Computed values

Crystal	Symmetry	System	Theory	net spin moment [μB per atom]
hexagonal chromium nitride (CrN)	P-6m2, no. 187	on the lattice of MoN	MS2	1.38